TaTiSi2 (Cmmm) | PET-OMat-S (machine-learned potential) | ΔH_f: -0.37 eV per atom
Ge2BiSb3Te8 (Pm), sheet, 1 layer | SevenNet-l3i5 (machine-learned potential) (remark: doubtful: it includes the strain energy of another functional's geometry) | ΔH_f: -0.13 eV per atom
ordered Hf0.5Ti0.5GeSi (F222, orthorhombic) | DFT-PBEsol | ΔH_f: -0.55 eV per atom
WAlN2 (P3m1, trigonal) | DFT-PBE (remark: doubtful: it includes the strain energy of another functional's geometry) | ΔH_f: -0.75 eV per atom
ordered YGa2Sc0.5Al0.5N4 (P3m1, trigonal) | DFT-PBE (remark: doubtful: it includes the strain energy of another functional's geometry) | ΔH_f: -1.00 eV per atom
AlF3 (Cmcm, orthorhombic) | DFT (LDA) (remark: doubtful: it includes the strain energy of another functional's geometry) | ΔH_f: -3.75 eV per atom; vs experimental value: AlF3 (hexagonal, R-3c): formation enthalpy = -1510.4 kJ/mol, or -3.9136 eV/atom (298 K)
NbIrSi (Pnma, orthorhombic) | revPBE (remark: doubtful: it includes the strain energy of another functional's geometry) | ΔH_f: -0.84 eV per atom
TaSn2S3Se3 (Cm) | PET-OMAD-S (machine-learned potential) (remark: doubtful: it includes the strain energy of another functional's geometry) | ΔH_f: -0.54 eV per atom